Computed values

Calculations on ScNb₃N₄ (No. 221) with r²SCAN yield a mass density of 7.32 g cm⁻³, a signed distance to the hull of all other phases (positive above) of 200 meV/atom, a cohesive energy of 6.72 eV atom⁻¹ and an electronic density of states at the Fermi level N(EF) of 0.43 per eV per atom. Calculations on VRu (No. 129) with r²SCAN yield a mass density of 9.40 g cm⁻³, a signed distance to the hull of all other phases (positive above) of 81 meV/atom, a cohesive energy of 5.73 eV atom⁻¹ and an electronic density of states at the Fermi level N(EF) of 0.83 per eV per atom. With r2SCAN+D4, we obtain for Al₂C (No. 166) a mass density of 2.78 g cm⁻³, a signed distance to the hull of all other phases (positive above) of 150 meV/atom and an electronic density of states at the Fermi level N(EF) of 0.16 per eV per atom. With r²SCAN, we obtain for Ba₃Nb₆Si₄O₂₆ (No. 189) a mass density of 4.55 g cm⁻³, a signed distance to the hull of all other phases (positive above) of -14 meV/atom and a cohesive energy of 6.62 eV atom⁻¹. Calculations on CsLaIn₄I₈ (No. 1) with r2SCAN+rVV10 yield a mass density of 5.14 g cm⁻³, a signed distance to the hull of all other phases (positive above) of 39 meV/atom and a cohesive energy of 2.97 eV atom⁻¹. Calculations on Ba8Mg3RuW4O24 (Pm-3m) with r2SCAN+U yield a mass density of 7.47 g cm⁻³. Calculations on RbTaN₂ (No. 33) with r²SCAN yield a mass density of 6.17 g cm⁻³, a signed distance to the hull of all other phases (positive above) of -234 meV/atom and a cohesive energy of 5.68 eV atom⁻¹. With r²SCAN, we obtain for Tc₃Ge (No. 194) (NSP calculation) a mass density of 10.75 g cm⁻³, a cohesive energy of 5.60 eV atom⁻¹ and an electronic density of states at the Fermi level N(EF) of 1.143 per eV per atom. With r2SCAN+rVV10, we obtain for Na₂InAlSn₄ (No. 9) a mass density of 4.83 g cm⁻³, a signed distance to the hull of all other phases (positive above) of 8 meV/atom and a cohesive energy of 2.99 eV atom⁻¹. With r²SCAN, we obtain for CsCl-type CaPd (Pm-3m) a mass density of 5.66 g cm⁻³, a signed distance to the hull of all other phases (positive above) of 10 meV/atom, a cohesive energy of 3.76 eV atom⁻¹ and an electronic density of states at the Fermi level N(EF) of 0.32 per eV per atom. Calculations on Y3GaN (Pm-3m) with r²SCAN yield a mass density of 5.48 g cm⁻³, a signed distance to the hull of all other phases (positive above) of -15 meV/atom, a cohesive energy of 5.12 eV atom⁻¹ and an electronic density of states at the Fermi level N(EF) of 0.37 per eV per atom. With r²SCAN, we obtain for Co₂AlSi₂ (No. 116) a mass density of 5.42 g cm⁻³, a signed distance to the hull of all other phases (positive above) of 253 meV/atom, a cohesive energy of 4.71 eV atom⁻¹ and an electronic density of states at the Fermi level N(EF) of 0.29 per eV per atom.